crystal & method & remark & intrinsic activation energy of the surface step, from the adsorbed reactant [eV] \\
\hline
reaction Mo(cyclo[CCHCHCHCHCH])(C6H6)* → Mo(C6H6)* + cyclo[CCHCHCHCHCH]* on Si-terminated tetragonal MoSi2(112) & RPBE//rev-vdW-DF2 & the path may rise further; only an estimate, as no saddle converged & 0.64 \\